{"compound": "RhZnGa", "space_group": "Pmmm", "method": "r²SCAN", "C11 [GPa]": 295, "C12 [GPa]": 105, "C13 [GPa]": 77.4, "C22 [GPa]": 267, "C23 [GPa]": 40.0, "C33 [GPa]": 213}
{"compound": "ordered W0.75Mo0.25Te0.5Se1.5", "space_group": "P3m1, trigonal", "method": "r2SCAN shifted to the HSE06 gap with spin–orbit coupling", "computed energy difference ΔE (absorption onset minus band gap) [eV]": 0.58, "direct optical absorption onset E_onset at 10 μm⁻¹ [eV]": 1.79, "α_direct at λ = 589 nm [per μm]": 16, "ideal solar cell efficiency η (thickness L = 0.5 μm, direct absorption) [%]": 14.0}
{"compound": "BaPd3Si", "space_group": "Imma, orthorhombic", "method": "r²SCAN", "L* (CIELAB colour)": 77, "a*": -1, "b* value": -1, "C*": 2}
{"compound": "C15H11Cl2NO4", "space_group": "P-1, triclinic", "method": "r2SCAN+rVV10", "mean Bader charge on carbon atoms [e]": 0.12, "mean Bader charge on hydrogen atoms [e]": 0.15, "mean Bader charge on oxygen atoms [e]": -0.84, "mean Bader charge on nitrogen atoms [e]": 0.37, "mean Bader charge on chlorine atoms [e]": -0.24}
{"compound": "Y2RuSi2", "space_group": "P4/mbm, tetragonal", "method": "r²SCAN", "small-sphere absorption in water over the 400–700 nm range [μm²/μm³]": 15, "small-sphere absorption in water over the 700–1350 nm range [μm²/μm³]": 6.6}
{"compound": "Fr2LiAlBi2", "space_group": "Ibam, orthorhombic", "method": "r2SCAN+rVV10", "Bi quadrupolar coupling magnitude [MHz]": 317, "max. NQR freq. (Bi) [MHz]": 52.7}
{"compound": "Zr2FeIr3", "space_group": "R-3m, rhombohedral", "system": "193Ir Mössbauer spectrum", "method": "r²SCAN", "Ir IS vs. Ir metal [mm/s]": 1.14}
{"compound": "CaMgSn", "space_group": "Pnma, orthorhombic", "method": "r²SCAN", "remark": "metallic, and in good metals electrons carry most of the heat", "Pugh's ductility index (B/G)": 1.30, "longitudinal wave speed cL [km/s]": 4.89, "transverse speed of sound [km/s]": 3.01, "Debye-averaged speed of sound [km/s]": 3.32, "characteristic Debye temperature Θ [K]": 330, "minimum phonon thermal conductivity [W/(m K)]": 0.68}
{"compound": "MgMnB2O5", "space_group": "P-1, triclinic", "method": "r2SCAN+U", "electron mass in a direction 18° away from the perpendicular to the b–c plane [m0]": 0.40, "electron effective mass along an axis tilted 12 degrees from [1−11] [m0]": 0.55, "electron effective mass along an axis tilted 12 degrees from [011] [m0]": 0.59}
{"compound": "AuZn3Ga", "space_group": "P21, monoclinic", "method": "r²SCAN", "density of states at the Fermi level with spin-orbit coupling [per eV per atom]": 0.26}
{"compound": "Pd5SiBi", "space_group": "P4/mmm, tetragonal", "method": "r²SCAN", "mean Bader atomic volume of palladium [Å³]": 17.1, "mean Bader atomic volume of silicon [Å³]": 10.1, "mean Bader atomic volume of bismuth [Å³]": 19.2}
{"compound": "SrAg2Sn2", "space_group": "P4/nmm, tetragonal", "method": "r²SCAN", "computed band gap [eV]": 0.0}
{"compound": "C8H14CuN4O8", "space_group": "P21/c, monoclinic", "method": "HSE06", "computed band gap [eV]": 4.3}
{"compound": "SrTaTeO6", "space_group": "P-31c, trigonal", "method": "r²SCAN", "N_4d(EF) of Sr in states/(eV·Sr atom)": 0.064, "N_5d(EF) of Ta in states/(eV·Ta atom)": 0.57, "N_5s(EF) of Te in states/(eV·Te atom)": 1.02, "N_5p(EF) of Te in states/(eV·Te atom)": 0.022, "N_2p(EF) of O in states/(eV·O atom)": 0.29}
{"compound": "LiInUBr6", "space_group": "P-31c", "method": "r2SCAN+U", "Li–Br nearest-neighbor distance [angstrom]": 2.78, "U–Br nearest-neighbor distance [angstrom]": 2.80, "In–Br nearest-neighbor distance [angstrom]": 3.27}
{"compound": "TiTa5Nb6", "space_group": "Immm, orthorhombic", "method": "r²SCAN", "worst-axis ρ0λ [×10⁻¹⁶ Ω m²]": 6.40, "transport spin polarization [%]": 4}
{"compound": "Pd5Pt6Zn", "space_group": "Immm", "method": "r²SCAN", "mean Bader atomic volume of palladium [Å³]": 14.0, "mean Bader atomic volume of platinum [Å³]": 16.5, "mean Bader atomic volume of zinc [Å³]": 10.0}
{"compound": "FrAtCl4", "space_group": "C2/c", "method": "r2SCAN+rVV10", "atomic volume [Å³ per atom]": 34}
{"compound": "Y2FeSn4", "space_group": "Amm2, orthorhombic", "method": "r²SCAN", "C11 [GPa]": 122, "C12 [GPa]": 29.6, "C13 [GPa]": 51.9, "C22 [GPa]": 121, "C23 [GPa]": 49.2, "C33 [GPa]": 96.0}
{"compound": "Ce4U2O11", "space_group": "C2, monoclinic", "method": "HSE06", "computed band gap [eV]": 0.3}
{"compound": "Li2Ag3PuO6", "space_group": "C2/m, monoclinic", "method": "r²SCAN", "NV (300 K) [per cm³]": 2.8e+20, "energy separation to the next valence band of the same spin [eV]": 0.00, "energy spacing ΔE between the α- and β-spin valence-band tops [eV]": 0.04}
{"compound": "In5S7", "space_group": "C2/m, monoclinic", "method": "r²SCAN", "C11 [GPa]": 93.8, "C12 [GPa]": 29.4, "C13 [GPa]": 27.7, "C22 [GPa]": 128, "C23 [GPa]": 26.8, "C33 [GPa]": 81.7}
{"compound": "Nb4VMo", "space_group": "P-3m1", "method": "r²SCAN", "unscreened Drude plasma energy [eV]": 6.39, "lowest principal unscreened plasma frequency [eV]": 6.32, "lowest plasmon energy [eV]": 10.81, "localised surface plasmon Q factor (−ε1/ε2) for 633 nm light": 0.17, "solar absorptance of an opaque sample [%]": 31, "visible light transmission (VLT) through a 10 nm film [%]": 17}
{"compound": "PdTeO3", "space_group": "C2/m", "method": "r2SCAN with spin–orbit coupling", "valence-band spin splitting [meV]": 0.00, "α (VB spin splitting) [eV Å]": 0.00, "conduction-band spin splitting Δc [meV]": 0.00, "spin-splitting coefficient α for conduction electrons [eV Å]": 0.00}